DFT results

A pair made of a nitrogen atom occupying an oxygen lattice site and an aluminum atom occupying a lanthanum lattice site (N_O–Al_La) in A-lanthanum oxide (charge 0, spin 1/2, on the O site with 6 La at a mean 2.73 Å, about Cs symmetry, nucleus: La with 6 O at 2.36 to 2.85 Å and 1 N at 2.75 Å, 2.75 Å from the atom with the most spin, mean of 2 alike) was studied in DFT-HSE06 (remark: this charge is never the stable one; the isotropic part lacks core polarization), where its isotropic HFCC for lanthanum-139 equals -16.1 MHz and its ¹³⁹La dipolar hyperfine term A_dip (A∥ = A_iso + 2A_dip) equals -1.56 MHz.